First-principles data

At the r2SCAN+rVV10 level, an orthorhombic (Pca2_1) Hf0.5Zr0.5O2(001) ferroelectric capacitor with W(110) electrodes at zero bias (abrupt-interface single-domain slab with 8 cation planes, ordered cation arrangement, film lattice imposed in plane on bcc W, zero of polarization at cubic fluorite, 1/2 O inserted at the top interface per topmost cation, P toward the top electrode) (remark: not checked against measurements) shows an out-of-plane electric field E_film (negative if opposed to the polarization P) of -0.2 MV/cm.